Computed values

At the r²SCAN+rVV10 on r²SCAN geometries level, (0001) cleavage through a layer of substitutional Mo on Ru sites in hexagonal Ru (space group P63/mmc) (3.95 Mo atoms/nm² (1 per 4 primitive surface cells), charge-neutral supercell, cleaved between atomic layers 2.13 Å apart) (remark: not checked against measurements) shows a relaxed cleavage energy (sum over both faces) of 6.56 J/m^2.

According to RPBE on rescaled r²SCAN geometries, brittle cleavage parallel to the (0001) crystallographic plane of hexagonal IrAl3 (space group P63/mmc) (Na3As prototype, non-planar (stepped) fracture path, in-plane cell vectors 8.53 and 8.53 Å at 60°) (remark: not checked against measurements; may depend on the slab's thickness) has a relaxed W_sep (two-surface total, lowest-energy r2SCAN geometry found) of 2.24 J/m^2.

At the optB88-vdW on rescaled r²SCAN+rVV10 geometries level, cleavage on the (010) plane of P (space group Cmce) (black-phosphorus-type structure, axes a < c < b, cut between atomic planes 3.22 Å apart) (remark: not checked against measurements) shows a relaxed work of separation W_sep in the 1×1 surface cell (both surfaces combined) of 0.485 J/m^2, a rigid W_sep (both faces together, unrelaxed) of 0.481 J/m^2 and an ideal cleavage strength (rigid separation, estimated at the r2SCAN+rVV10 peak-stress opening) of 2.16 GPa.

At the PBEsol on rescaled r²SCAN geometries level, (111) cleavage through a layer of substitutional Zn on Ir sites in cubic Ir (space group Fm-3m) (3.91 Zn atoms/nm² (1 per 4 primitive surface cells), charge-neutral supercell, cleaved between atomic layers 2.22 Å apart) (remark: not checked against measurements) shows a relaxed cleavage energy (sum over both faces) of 5.11 J/m^2.

According to r²SCAN+rVV10 on r²SCAN geometries, brittle cleavage parallel to the (101) crystallographic plane of orthorhombic TiSi (space group Pnma) (FeB type structure in the b < c < a setting, separation across a 0.38 Å gap, Ti/Ti terminations) (remark: not checked against measurements; r2SCAN probably overstates the clean faces' magnetism) has a relaxed work of separation W_sep in the 1×1 surface cell (both surfaces combined) of 5.06 J/m^2, a rigid W_sep (both faces together, unrelaxed) of 5.64 J/m^2 and an ideal cleavage strength (rigid separation, estimated at the opening where the r2SCAN stress peaks) of 32.8 GPa.

At the r²SCAN+rVV10 on r²SCAN geometries level, brittle cleavage parallel to the (10-11) crystallographic plane of rhombohedral Al2O3 (space group R-3c) (corundum-type structure, with a stepped cut in a cell of 5.13 × 8.46 Å at 95°) (remark: not checked against measurements) shows a relaxed W_sep (two-surface total, lowest-energy r2SCAN geometry found) of 5.19 J/m^2.

According to PBEsol on rescaled r²SCAN geometries, brittle cleavage parallel to the (111) crystallographic plane of cubic CuZn (space group Pm-3m) (cleavage between adjacent Zn and Cu planes spaced 0.84 Å apart) (remark: not checked against measurements; may depend on the slab's thickness) has a relaxed work of separation W_sep in the 1×1 surface cell (both surfaces combined) of 3.39 J/m^2.

At the RPBE on rescaled r²SCAN geometries level, cleavage through a sheet of Be on Mo sites in the (100) plane of Mo (space group Im-3m) (2.52 Be per nm² or 1 per 4 primitive cells of the plane, neutral cell, cut between atomic planes 1.58 Å apart) (remark: not checked against measurements; may be of another magnetic state) shows a relaxed cleavage energy (sum over both faces) of 5.42 J/m^2.

At the r²SCAN level, brittle cleavage parallel to the (110) crystallographic plane of tetragonal BaTiO3 (space group P4mm) (tetragonal perovskite, cut through one atomic plane with its atoms divided between the two faces, O-terminated on both) (remark: not checked against measurements; in r2SCAN the structure is unstable, or nearly so, even before it's strained; may depend on the slab's thickness) shows a relaxed work of separation W_sep in the 1×1 surface cell (both surfaces combined) of 2.42 J/m^2.

According to r²SCAN, brittle cleavage parallel to the (10-10) crystallographic plane of rhombohedral LiNbO3 (space group R3c) (LiNbO3-type structure, cleaved across a 1.13 Å interplanar gap, O-terminated on both faces) (remark: not checked against measurements; a lower magnetic state may have been missed; a lower structure may be missing; may depend on the slab's thickness) has a relaxed work of separation W_sep in the 1×1 surface cell (both surfaces combined) of 2.39 J/m^2.

At the HSE06 on r²SCAN geometries level, cleavage on the (010) plane of HfO2 (space group Pca21) (polar orthorhombic structure, axes b < c < a, cut between atomic planes 0.71 Å apart, with O outermost on both sides) (remark: not checked against measurements) shows a relaxed work of separation W_sep in the 1×1 surface cell (both surfaces combined) of 3.83 J/m^2.

At the RPBE on rescaled r²SCAN geometries level, cleavage through a sheet of S on Cu sites in the (111) plane of Cu (space group Fm-3m) (18.09 S per nm² or 1 per primitive cell of the plane, neutral cell, cut between atomic planes 2.06 Å apart) (remark: not checked against measurements) shows a relaxed cleavage energy (sum over both faces) of 0.382 J/m^2.

At the PBEsol on rescaled r²SCAN geometries level, brittle cleavage parallel to the (10-11) crystallographic plane of hexagonal Zr (space group P63/mmc) (cut across the 2.06 Å interlayer gap) (remark: not checked against measurements; may be of another magnetic state) shows a relaxed work of separation W_sep in the 1×1 surface cell (both surfaces combined) of 3.49 J/m^2, a rigid W_sep (both faces together, unrelaxed) of 3.62 J/m^2 and an ideal cleavage strength (rigid separation, estimated at the opening where the r2SCAN stress peaks) of 15.3 GPa.

At the r²SCAN level, cleavage on the (110) plane of SrF2 (space group Fm-3m) (fluorite-type structure, cut between atomic planes 2.05 Å apart, with Sr and F outermost on both sides) (remark: not checked against measurements) shows a relaxed work of separation W_sep in the 1×1 surface cell (both surfaces combined) of 1.297 J/m^2, a rigid W_sep (both faces together, unrelaxed) of 1.473 J/m^2, a maximum traction under rigid separation of 10.0 GPa, an opening δ at σ_max of 0.52 Å and a rigid decohesion energy per bond crossing the cleavage plane of 0.27 eV.

At the r²SCAN+rVV10 on r²SCAN geometries level, brittle cleavage parallel to the (0001) crystallographic plane of hexagonal Si (space group P63/mmc) (hexagonal-diamond structure, cut between atomic planes 2.37 Å apart, reconstructed in a cell of 3.83 × 6.63 Å) (remark: not checked against measurements; may depend on the slab's thickness) shows a relaxed W_sep (two-surface total, lowest-energy r2SCAN geometry found) of 3.22 J/m^2.

According to PBEsol on rescaled r²SCAN geometries, brittle cleavage parallel to the (100) crystallographic plane of tetragonal RuO2 (space group P42/mnm) (rutile structure, cleaved between atomic layers 0.50 Å apart, both surfaces O-terminated) (remark: not checked against measurements) has a relaxed work of separation W_sep in the 1×1 surface cell (both surfaces combined) of 3.32 J/m^2.

According to r²SCAN, brittle cleavage parallel to the (210) crystallographic plane of cubic SrO (space group Fm-3m) (separated between two adjacent mixed Sr–O layers, originally 1.15 Å apart) (remark: not checked against measurements; may depend on the slab's thickness) has a relaxed work of separation W_sep in the 1×1 surface cell (both surfaces combined) of 1.964 J/m^2.

At the r²SCAN+rVV10 on r²SCAN geometries level, brittle cleavage parallel to the (10-11) crystallographic plane of hexagonal Mg (space group P63/mmc) (cut across the 2.02 Å interlayer gap) (remark: not checked against measurements) shows a relaxed work of separation W_sep in the 1×1 surface cell (both surfaces combined) of 1.604 J/m^2, a rigid W_sep (both faces together, unrelaxed) of 1.611 J/m^2 and an ideal cleavage strength (rigid separation, estimated at the opening where the r2SCAN stress peaks) of 8.59 GPa.

According to r²SCAN, brittle cleavage parallel to the (101) crystallographic plane of orthorhombic IrSi (space group Pnma) (MnP prototype, lattice parameters b < a < c, cut across a 0.98 Å interplanar gap, each side ending in Si) (remark: not checked against measurements) has a relaxed work of separation W_sep in the 1×1 surface cell (both surfaces combined) of 4.00 J/m^2, a rigid W_sep (both faces together, unrelaxed) of 4.76 J/m^2, a maximum traction under rigid separation of 36.6 GPa, an opening δ at σ_max of 0.51 Å and a rigid decohesion energy per bond crossing the cleavage plane of 0.67 eV.

According to RPBE on rescaled r²SCAN geometries, (111) cleavage through a layer of substitutional Ti on Rh sites in cubic Rh (space group Fm-3m) (4.0 Ti atoms/nm² (1 per 4 primitive surface cells), charge-neutral supercell, cleaved between atomic layers 2.19 Å apart) (remark: not checked against measurements; may be of another magnetic state) has a relaxed cleavage energy (sum over both faces) of 3.88 J/m^2.

At the r²SCAN+rVV10 on r²SCAN geometries level, cleavage on the (100) plane of SnO2 (space group P42/mnm) (rutile-type structure, cut between atomic planes 0.53 Å apart, with O outermost on both sides) (remark: not checked against measurements) shows a relaxed work of separation W_sep in the 1×1 surface cell (both surfaces combined) of 3.35 J/m^2, a rigid W_sep (both faces together, unrelaxed) of 3.96 J/m^2 and an ideal cleavage strength (rigid separation, estimated at the opening where the r2SCAN stress peaks) of 28.9 GPa.

At the PBEsol on rescaled r²SCAN geometries level, brittle cleavage parallel to the (10-11) crystallographic plane of hexagonal Re (space group P63/mmc) (cut across the 1.75 Å interlayer gap) (remark: not checked against measurements; in r2SCAN the structure is unstable, or nearly so, even before it's strained) shows a relaxed work of separation W_sep in the 1×1 surface cell (both surfaces combined) of 7.42 J/m^2, a rigid W_sep (both faces together, unrelaxed) of 7.60 J/m^2 and an ideal cleavage strength (rigid separation, estimated at the opening where the r2SCAN stress peaks) of 50.1 GPa.